tetragonal LaOBr(001)/monoclinic TiS3(001) heterojunction by r2SCAN+rVV10 with HSE06 band edges => valence offset (film less substrate) -1.80 eV, conduction offset (film less substrate) 2.14 eV